## rhodium (Fm-3m)
PBEsol + non-self-consistent spin-orbit coupling on rescaled r2SCAN geometries results
remark: not checked against measurements
ballistic conductance per cross-sectional area of the bulk crystal for [10-1] transport at 300 K: 2.28 ×10¹⁵ S/m²